First-principles data

[optB88-vdW] ordered KNa0.5Li0.5Te0.75Se0.25 (space group Fmm2): ΔE_mix vs. P-4m2 K2NaLiTe2 and P-4m2 K2NaLiSe2 = 7.557 meV atom⁻¹